| Formula | Symmetry | System | Functional | Remark | Fermi contact hyperfine constant of ⁷⁵As [MHz] | ⁷⁵As anisotropic hyperfine constant b (A∥ = a + 2b) [MHz] |
|---|---|---|---|---|---|---|
| zinc-blende gallium monoarsenide | F-43m, No. 216 | boron dopant on a gallium site neighboring antisite gallium on the arsenic sublattice, charge -1, spin 1/2, about Cs symmetry, nucleus: As with 4 Ga at 2.46 Å, 8.01 Å from the atom with the most spin, mean of 2 alike | PBEsol on HSE06 geometries | the isotropic part lacks core polarization; in a test radical the isotropic part was over 25% off the all-electron value | 12.3 | 9.30 |